Task: estimate the HSE06 hybrid DFT result for Ni4 Re1 [No. 87].
Answer: N(E) within ~0.2 eV of EF 0.344 states/eV per atom, shear modulus (VRH average) 128.8 GPa, isotropic Young's modulus in the Voigt–Reuss–Hill (VRH) scheme 333.5 GPa, stiffness matrix element C11 398.8 GPa, stiffness matrix element C12 192.4 GPa and stiffness matrix element C13 216.6 GPa

Q: What does SOGGA11 give for CrCo [Pnma] (at 20 GPa)?
A: The calculated band gap is 0.00 eV.

Q: What does r2SCAN meta-GGA give for Cl6 Mg1 Sn1 [No. 148]?
A: The bulk modulus is 30 GPa.

Q: What does PET-OMat-S (machine-learned potential) give for Cr3 Sn1 [No. 223]?
A: The E_f is 0.29 eV per atom.

Q: What does PET-OMat-S (machine-learned potential) give for Pd1 V1 [No. 123]?
A: The E_f is -0.20 eV per atom.

Q: What does HSE06 hybrid DFT give for BaIrGeO6 [P312] (-1% biaxial strain in the (0001) plane) (remark: doubtful)?
A: The calculated band gap is 1.12 eV.

Q: What does r2SCAN+rVV10 give for Br1 H2 La1 [No. 166] (fixed LaH2I cell)?
A: The conduction-band effective mass is 2.69 mₑ.

Q: What does r2SCAN meta-GGA give for Co5 Mo2 Rh1 [No. 38] (+1% (010) biaxial strain)?
A: The N(E) within ~0.2 eV of EF is 0.646 states/eV per atom, the spin polarisation near the Fermi level is 19.64 % and the maximum atom-resolved spin moment is 0.967 μB.

Q: What does r2SCAN meta-GGA give for MgCd2Sn2S5 [R-3m]?
A: The mean atomic volume is 21.5 Å3/atom.

Q: What does HSE06+D3(BJ) give for Hg3GeO4 [P1] (+0.75% biaxial strain in the (100) plane)?
A: The calculated Eg^dir is 3.244 eV.

Q: What does GGA-PBEsol give for SrCaFeN2 [C2/m] (on the lattice of BaCaFeN2)?
A: The mean nearest-neighbour distance is 2.078 angstrom and the mean distance d_avg of the 4 nearest atoms from the Sr site is 2.682 angstrom.

Task: estimate the GGA-PBEsol result for O1 Pb2 Po1 [No. 129] (remark: doubtful).
Answer: conduction-band effective mass 0.41 mₑ